First-principles data

At the RPBE//rev-vdW-DF2 level, the reaction Ni(Me-amd)2(g) + 2/3 Si3H8(g) → NiSi2(s) + HMe-amd(g) + CH3NCCH2(g) + CH2NH(g) + 8/3 H2(g) (HMe-amd: N,N'-dimethylacetamidine, Me-amd: N,N'-dimethylacetamidinate) (remark: this method missed its lab check, putting depositions too far uphill) shows a reaction energy (electronic) of -0.03 eV, a reaction free energy at 200 °C with each gas at 1 bar of -2.72 eV, a reaction free energy at 300 °C with each gas at 1 bar of -3.23 eV and a reaction free energy at 400 °C with each gas at 1 bar of -3.74 eV. According to LDA, monoclinic (P21/c) ZrO2 with Al on 6.25% of the cation sites and V on 6.25% of the cation sites (stress-free, one quasi-random Zr28Al2V2O64 cell) (remark: not checked against measurements) has a smallest of the three pseudocubic lattice parameters of 5.049 Å, an intermediate-length cell edge in the pseudocubic setting of 5.109 Å and a length of the longest pseudocubic cell edge of 5.258 Å. According to HSE06//r²SCAN+rVV10, the reaction NH2(surface) + HCl(g) → Cl(surface) + NH3(g) on β-Si<sub>3</sub>N<sub>4</sub>(0001) with 6.0 NH<sub>2</sub> and 6.0 NH per nm², after Cl-for-NH<sub>2</sub> exchange at 6.0 per nm² (1.50 nm² cell) (remark: not checked against measurements) has a coverage-averaged reaction energy, 0 → this coverage of -0.34 eV and an average reaction energy from 4.0 per nm² to this coverage of -0.22 eV. According to transition-state theory on r²SCAN+rVV10 with rev-vdW-DF2's prefactor, a lone W ad-atom directly on RuAl(110), with no layer in between (remark: this method missed its lab check on barriers; the program warned about an electronic state; the slab's magnetism may be an artefact) has an adatom hop rate per path along the easy diffusion direction at 25 °C of 7e-17 s⁻¹, an adatom hop rate per path along the easy diffusion direction at 100 °C of 3.9e-11 s⁻¹, an adatom hop rate per path along the easy diffusion direction at 250 °C of 0.00014 s⁻¹ and an adatom hop rate per path along the easy diffusion direction at 400 °C of 0.58 s⁻¹. At the transition-state theory on r²SCAN+rVV10 level, the reaction MoO2Cl2 → MoOCl2* + O* at a full inhibitor layer of phenol (bound by phenol → C6H5O* + ½ H2; 2.6 per nm²) on clean molybdenum (110) surface (1.54 nm² cell, gas at 10 Pa) (remark: not checked against measurements; from a constrained structure, not a true saddle; the product can fall back, so it assumes a further step that takes 1 s; with estimated vibrations) shows a base-10 logarithm of the per-site net rate in s⁻¹ at 250 °C, assuming no competing reactions of 0.1, a base-10 logarithm of the per-site net rate in s⁻¹ at 400 °C, assuming no competing reactions of -3.1 and a base-10 logarithm of the per-site net rate in s⁻¹ at 550 °C, assuming no competing reactions of -5.1. At the rev-vdW-DF2//r²SCAN+rVV10 level, the reaction Rh(HCOO)* → Rh(HCOO)(g) at the added Rh atom (originally bonded to 3 Rh) on Rh(111) + adatom (1.55 nm² cell) (remark: not checked against measurements; its electronic state is in doubt; r2SCAN+rVV10's magnetism here may be an artefact) shows an energy cost of releasing the etch product from the surface into the gas phase of 4.55 eV. At the HSE06 on r²SCAN geometries level, an O atom (bonded to 2 In and 1 Ga; 2.73 Å from the defect) at interstitial H (charge -1; as H on metal; nearest metals In at 1.9 Å, In at 2.0 Å, Ga at 3.2 Å, Ga at 3.3 Å and Ga at 3.4 Å) in glassy InGaZnO<sub>4</sub> (remark: such values missed their lab check; a learned potential made the glass; usually not the lowest form at this charge; includes a lasting rearrangement of the glass) shows a C_Q (e²qQ/h) of ¹⁷O of 6.04 MHz. At the ωB97M-V/SMD//B3LYP-D4 with 12 explicit outer waters plus a DLPNO-CCSD(T) correction found without them level, the reaction of [Cu(H<sub>2</sub>O)<sub>4</sub>]⁺ with CH<sub>5</sub>N in water to give [Cu(CH<sub>5</sub>N)(H<sub>2</sub>O)<sub>3</sub>]⁺ and H<sub>2</sub>O (ligand, in any protonation state: methylamine) (remark: the same calculation in ωB97M-V/SMD missed its lab check; the method's mean absolute error on like measurements is 2.3 log units) shows a common logarithm of the equilibrium binding constant at 25 °C of 7.7. At the RPBE on r²SCAN+rVV10 geometries level, a shorted capacitor of tetragonal (P4mm) BaTiO3 (001) between Ir-ended IrAl(001) electrodes (16 cation planes thick, ending in TiO2 below and BaO above, CsCl-type IrAl strained to fit the film, abrupt single-domain model, polarized toward the top interface) (remark: the same calculation in HSE06 missed its lab check; the electrode is strained by up to 6.2%; a band edge may be pinned at the Fermi level) shows an E<sub>C</sub> − E<sub>F</sub> at the interface that the polarisation points away from of 0.28 eV, a Φ<sub>n</sub> (P pointing toward the interface) of 0.66 eV, a hole barrier height for polarization directed away from the interface of 1.63 eV and an E<sub>F</sub> − E<sub>V</sub> at the interface that the polarisation points towards of 1.26 eV. At the PBEsol on r²SCAN+rVV10 geometries level, (Y + Cl)-doped rutile TiO<sub>2</sub> (8-f.u. cell, 1 Ti replaced with Y, 1 O replaced with Cl) (lowest arrangement found, stress-free, space group Cm, the ideal rutile cell's axes a ≤ b) (remark: this method missed its lab check; its symmetry isn't settled) shows a clamped-ion permittivity ε<sub>∞</sub>,a of 6.01, an optical dielectric constant along the b axis of 6.01 and an ε<sub>∞</sub> along c of 6.75. At the RPBE//rev-vdW-DF2 level, the dissociation step c-CH(SiI<sub>3</sub>)CHCHCHCH(ad) → c-C5H5(ad) + SiI<sub>3</sub>(ad) on the Si-terminated (011) facet of PtSi (axis convention b < a < c) (remark: not checked against measurements; a pose with a barely broken bond is lower) shows a surface reaction energy ΔE, each adsorbate in its own cell of -0.20 eV. At the r²SCAN-D4//ωB97X-D3(BJ) level, the gas-phase ion-pair formation e⁻ + HfF(NMe2)3 → Hf(NMe2)3⁺ + F⁻ + e⁻ (remark: not checked against measurements) shows a thermodynamic threshold energy at 0 K of 9.00 eV.